r²SCAN+rVV10 predicts that W2MoTe2Se4 in P3m1 has an energy separation ΔE to the next valence band of 0.47 eV.

r²SCAN+rVV10 predicts that BaYBr4 in C2/c has a lightness (L*) of 35, a CIE 1976 a* coordinate of 7, a b* (CIELAB color) of 0.00 and a C* of 7.